First-principles data

With r2SCAN+SOC, we obtain for NbRh5 in Cmmm (-2.4% biaxial strain in the (001) plane) an electronic density of states near the Fermi level (within about 0.2 eV) of 0.746 states/eV per atom, an E(ε) − E(0) of 24.18 meV/atom and a mean in-plane normal stress in the tension-positive convention of -11.76 GPa.

Calculations on ordered Ga0.75Al0.25 in Pm-3m with r2SCAN yield an electronic density of states near the Fermi level (within about 0.2 eV) of 0.404 states/eV per atom, a Drude plasma energy ħω_p averaged over directions of 12.34 eV and a ρ × λ (directional average) of 5.446 10⁻¹⁶ Ω m².

With PBEsol, we obtain for Ti2CuPd5 in I4/mmm (-2.4% biaxial strain in the (001) plane) (remark: doubtful: two programs disagree under PBEsol) an electronic density of states near the Fermi level (within about 0.2 eV) of 1.043 states/eV per atom.

With rVV10, we obtain for ZrMoGeS6 in P3m1 an electronic density of states near the Fermi level (within about 0.2 eV) of 0.238 states/eV per atom, a Voigt–Reuss–Hill shear modulus of 27.18 GPa, a Hill-averaged Young's modulus of 67.45 GPa, a second-order elastic constant C11 of 137.7 GPa, a second-order elastic constant C12 of 34.88 GPa and a second-order elastic constant C13 of 14.15 GPa.

With AM05, we obtain for SrYGa in P4/nmm an electronic density of states near the Fermi level (within about 0.2 eV) of 0.631 states/eV per atom.

With LAK, we obtain for RhPt4Al5 in P4/mmm (on the lattice of RhNi4Al5) an electronic density of states near the Fermi level (within about 0.2 eV) of 0.359 states/eV per atom.

With PBEsol+SOC, we obtain for Sr2IrCu in R3m an electronic density of states near the Fermi level (within about 0.2 eV) of 0.534 states/eV per atom.

Calculations on Z-phase TaCrN (-1.5% biaxial strain in the (001) plane) with AM05 yield an electronic density of states near the Fermi level (within about 0.2 eV) of 0.329 states/eV per atom, an E(ε) − E(0) of 13.18 meV/atom and a mean in-plane normal stress in the tension-positive convention of -13.49 GPa.

With MS0, we obtain for Ag3HF2 in P-3m1 an electronic density of states near the Fermi level (within about 0.2 eV) of 0.073 states/eV per atom.

With HSE06, we obtain for MoIr3 in P6_3/mmc an electronic density of states near the Fermi level (within about 0.2 eV) of 0.421 states/eV per atom.

Calculations on HfRuCoZn in F-43m with PBEsol+SOC yield an electronic density of states near the Fermi level (within about 0.2 eV) of 1.006 states/eV per atom.

Calculations on ScC2 in P6/mmm with GW (G0W0@PBE) yield an electronic density of states near the Fermi level (within about 0.2 eV) of 0.295 states/eV per atom and an avg. Fermi velocity v_F of 7.293 10⁵ m/s.

Calculations on ordered W0.5Mo0.5Ge0.5Si1.5 in Amm2 with r2SCAN+SOC yield an electronic density of states near the Fermi level (within about 0.2 eV) of 0.078 states/eV per atom.

Calculations on ordered Si0.5Sn0.5 in R-3m (+1% uniaxial strain along [0001], other dimensions held) with OFR2 yield an electronic density of states near the Fermi level (within about 0.2 eV) of 0.214 states/eV per atom, an avg. Fermi velocity v_F of 4.529 10⁵ m/s, an E(ε) − E(0) of 0.757 meV/atom and a uniaxial stress (+ tensile, − compressive) of 1.268 GPa.

Calculations on CsCl-type TiRu with r2SCAN+SOC yield an electronic density of states near the Fermi level (within about 0.2 eV) of 0.224 states/eV per atom and an avg. Fermi velocity v_F of 7.436 10⁵ m/s.

With r2SCAN+SOC, we obtain for Zn7Rh2 in P-31m an electronic density of states near the Fermi level (within about 0.2 eV) of 0.569 states/eV per atom.

Calculations on Zr3Ag3Cu2 in P-62m with HSE06 yield an electronic density of states near the Fermi level (within about 0.2 eV) of 0.755 states/eV per atom.

Calculations on CuAl in P42/mmc with r2SCAN (remark: doubtful) yield an electronic density of states near the Fermi level (within about 0.2 eV) of 0.241 states/eV per atom.

With HSE06, we obtain for SrPd2GaP in I4mm an electronic density of states near the Fermi level (within about 0.2 eV) of 0.330 states/eV per atom, a Voigt–Reuss–Hill shear modulus of 30.43 GPa, a Hill-averaged Young's modulus of 81.95 GPa, a second-order elastic constant C11 of 149.0 GPa, a second-order elastic constant C12 of 27.18 GPa and a second-order elastic constant C13 of 82.89 GPa.

With WC, we obtain for Ti4N3 in Cmmm (-2.25% uniaxial strain along [010]) an electronic density of states near the Fermi level (within about 0.2 eV) of 0.503 states/eV per atom.

Calculations on L21 Cu2ZnAl with LDA yield an electronic density of states near the Fermi level (within about 0.2 eV) of 0.171 states/eV per atom and an avg. Fermi velocity v_F of 14.15 10⁵ m/s.

Calculations on PbGeSi in C2/m with SOGGA yield an electronic density of states near the Fermi level (within about 0.2 eV) of 0.137 states/eV per atom.

With AM05, we obtain for SrPt3Cu2 in P6/mmm (remark: doubtful) an electronic density of states near the Fermi level (within about 0.2 eV) of 0.538 states/eV per atom.

With LDA (VWN), we obtain for ordered W0.4Mo0.6N in P-6m2 an electronic density of states near the Fermi level (within about 0.2 eV) of 0.558 states/eV per atom.